compound; symmetry; theory; result
hexagonal AuRbTe; P6₃/mmc; r²SCAN+rVV10; bulk modulus 34 GPa
olivine-type magnesium thioaluminate; -; r²SCAN, on the structure from HSEsol; electronic permittivity in r2SCAN 5.00
tetragonal InZn₂LiSe₄; I4̄2m; G₀W₀@r²SCAN, before the exciton; calculated band gap by G0W0, before the exciton 2.86 eV
orthorhombic Sr₂KCsF₆; Pmc2₁; DFT (r2SCAN); volume 20.2 Å³/atom